Calculated properties

Q: What does r2SCAN give for ScMnRh2 (space group P4/mmm)?
A: The electronic density of states near the Fermi level (within about 0.4 eV) is 0.454 states/eV per atom, the electron spin polarization in an energy window around EF is 29.21 % and the largest atomic spin magnetic moment is 4.035 μ_B.